p(2×2) asymmetric-dimer reconstruction of clean Si(100), surface Si atom (bonded to 3 Si, and to Si of the adsorbate; 0.2 Å below the adsorbate-free surface's top heavy atom) beside the adsorbed product of the step SiMe3Cl → SiMe3* + Cl*, coverage 0.85 per nm² by HSE06 ΔSCF on r2SCAN+rVV10 geometries (remark: its lab check passed, but had no case like this; the product may have lower forms) => EB(Si 2p3/2) (adsorbate-free surface E_vac = 0, calibrated to one experimental line) 104.25 eV, XPS chemical shift of Si 2p3/2 from the substrate component -0.04 eV
gas-phase dissociative ionization e⁻ + InMe2(nPr) → InMe2 + nPr⁺ (rearranged) + 2 e⁻ by CCSD(T)//ωB97X-D3(BJ) (remark: not checked against measurements) => Eth (thermochemical, 0 K) 9.86 eV
aqueous-phase hydrolysis of the Ge-O linkage by H3O⁺ in the Ge(OH)2F-OGe(OH)3 cluster representing GeO2, 3 further explicit waters, etchant at 1 mol/L, associative path by ωB97M-V/C-PCM//B3LYP-D4 (remark: this method missed its lab check; in ωB97M-V/SMD it lies below a neighboring minimum, so is no barrier from that side; probably too high, as the hydronium must stay beside the bond) => free energy of the H-transfer transition state TS3 relative to the isolated reactants at 25 °C 43.5 kJ/mol
Zr adatom on free-standing 1H-MoS2 monolayer with a MoS_3 vacancy cut from the upper face, one Mo removed with three of its S neighbours, where it lands from above by r2SCAN+rVV10 => net atomic charge of Zr from Bader analysis 1.62 e, Hirshfeld spin moment of Zr 0.27 μ_B, net spin moment 2 μ_B, shortest Zr–S distance d_min 2.46 Å, shortest Zr–Mo distance d_min 3.15 Å